Computed values

crystal & symmetry & system & method & remark & result & observed \\
\hline
TaWO4 & Cmmm & (100) surface, 10.5 Å film & LDA & doubtful & DOS near E$_{F}$ (about ±0.2 eV) 0.457 states/eV per atom & - \\
(11$\bar{2}$0)-oriented rhombohedral ordered Ga$_{0.4}$In$_{0.6}$As surface & R3m & thickness t = 4.2 Å & r²SCAN & - & valence band maximum below the vacuum level 5.41 eV & - \\
MgZnO2 & R3m & neutral O vacancy (next to 1 Mg and 3 Zn), under +3% of biaxial strain in the (0001) plane ({111} on the underlying cubic axes), 28-atom cell & PBE0@PBE & - & calculated largest energy gap near the Fermi level 3.095 eV; calculated energy gap between occupied and unoccupied states 3.095 eV & Mg0.5Zn0.5O (alloy): band gap = 4.5 eV (film, metastable solid solution) \\
(001)-oriented α-cristobalite SiO$_{2}$ surface & P4$_{1}$2$_{1}$2 & thickness t = 10.6 Å & GGA-PBE & - & E$_{vac}$ − E$_{CBM}$ 4.51 eV & SiO2 (phase not stated): electron affinity = 0.9 eV \\
(010)-oriented monoclinic GeSi$_{2}$C$_{2}$Sn surface & Cm & thickness t = 6.9 Å & GGA-PBEsol & - & calculated lowest direct bandgap 0.460 eV & - \\
In5P4As & Imm2 & - & SevenNet-0 (machine-learned potential) & - & volume 26.9 A^3/atom & - \\
SnSiGe2 & Fmm2 & - & GGA-PBEsol & - & DOS near E$_{F}$ (about ±0.2 eV) 0.059 states/eV per atom & - \\
Ge5Si9 & R3m & - & PET-OMat-S (machine-learned potential) & - & formation energy per atom 0.02 eV/atom & - \\
rhombohedral Ba$_{2}$HF$_{3}$ & R3m & Se-on-F substitution (site 3 of 3), substitution level 1/12 & GGA-PBEsol & - & ΔE$_{sub}$ 6.36 eV & - \\
face-centered cubic Cu & - & - & GGA-PBE & - & DOS near E$_{F}$ (about ±0.2 eV) 0.293 states/eV per atom; average Fermi velocity 11.26 10⁵ m/s & - \\
monoclinic GeSi$_{11}$ & Cm & neutral Si vacancy (site 9 of 11), Si-rich case, periodic cell with 36 atoms & GGA-PBE & doubtful: it includes the strain energy of another functional's geometry & defect formation enthalpy ΔH$_{f}$ 3.21 eV & - \\
tetragonal lanthanum copper antimonide (LaCuSb$_{2}$) & P4/nmm & (100) surface plane, thickness t = 4.4 Å & r²SCAN & - & vacuum work function 4.24 eV & - \\